Simulation summary

With PBEsol, we obtain for InGaS₃ [#12] an electron effective mass of 0.12 m_e.
Calculations on MgZnSi₂N₄ [#4] (+1.6% uniaxial strain along [100], other dimensions held) with PBE+D3 yield an electron effective mass of 0.35 m_e.
With PBEsol, we obtain for MgZnSn₂O₆ [#146] an electron effective mass of 0.24 m_e.
With PBE+D3(BJ), we obtain for HfS₃ [#11] (+4.5% biaxial strain in the (001) plane, other dimensions held) an electron effective mass of 0.68 m_e.
Calculations on Ta₂O₅ [#59] with PBEsol yield an electron effective mass of 0.41 m_e.
With r²SCAN, we obtain for a two-dimensional crystal of Sn₆MgZnO₈ (+2% biaxial strain in its plane) an electron effective mass of 0.62 m_e.
Calculations on tetragonal YOCl [P4/nmm] (+3% biaxial strain in the (001) plane) with rev-vdW-DF2 yield an electron effective mass of 0.79 m_e.
With r²SCAN, we obtain for K₂SnF₆ [#147] an electron effective mass of 0.72 m_e.